Computed values

reaction Mo(PhMe)2* → Mo(PhMe)* + PhMe* on Mo(110) precovered with 9.1 NH per nm², periodic surface cell of 1.75 square nanometres | harmonic transition-state theory on optB88-vdW//rev-vdW-DF2 (remark: the same calculation in rev-vdW-DF2 missed its lab check on clean surfaces' barriers; the layer has a lower arrangement that the search missed; the path may rise further; any barrier to entering the layer is left out; only an estimate, as no saddle converged; may be too fast, as any rise to the separated fragments isn't counted) | log10(sr) at 300 °C, with sr the reactive sticking coefficient without blocking by the layer: -3.8
the reaction CH3CH2OH* → CH3CHOH* + H* on Ru(0001) precovered with 2.5 acac per nm², 1.59 nm² cell, acac: acetylacetonate | harmonic transition-state theory on RPBE//rev-vdW-DF2 (remark: any barrier to entering the layer is left out) | log10(sr) at 300 °C, with sr the reactive sticking coefficient without blocking by the layer: -14.5
reaction Rh(acac)(cod)* → Rh(acac)* + cod* on Rh(111) precovered with 5.1 H per nm², 1.57 nm² cell, acac: acetylacetonate, cod: 1,5-cyclooctadiene | harmonic transition-state theory on r2SCAN+rVV10//rev-vdW-DF2 (remark: the same calculation in rev-vdW-DF2 missed its lab check on clean surfaces' barriers; any barrier to entering the layer is left out; only an estimate, as no saddle converged; the slab's lower magnetic state isn't used; may be too fast, as any rise to the separated fragments isn't counted) | log10(sr) at 300 °C, with sr the reactive sticking coefficient without blocking by the layer: 0.0
the reaction HCOOH* → COOH* + H* on Ir(211) precovered with 1.6 hfac per nm², 1.82 nm² cell, hfac: hexafluoroacetylacetonate | harmonic transition-state theory on r2SCAN+rVV10//rev-vdW-DF2 (remark: the same calculation in rev-vdW-DF2 missed its lab check on clean surfaces' barriers; the barrier may be too high, as the path starts above the reactants' lowest state; the path may rise further; any barrier to entering the layer is left out; only an estimate, as no saddle converged) | log10(sr) at 300 °C, with sr the reactive sticking coefficient without blocking by the layer: 0.0